crystal  system  method  remark  mean length of the stretching bonds [Å]
SiO2(101) (α-cristobalite, 4.9 single silanols/nm²)  band of the Si-O stretch of OH bonded to Si (mixed with the bend of OH bonded to Si; motion of the slab's own bonds; the higher in wavenumber of 2 such; 3 modes per cell) at the reacting site after the step O-H* + HfCp2Me2 → O-Hf(C5H5)2Me* + CH4, 1.6 nm² cell  rev-vdW-DF2  the product may have lower forms  1.637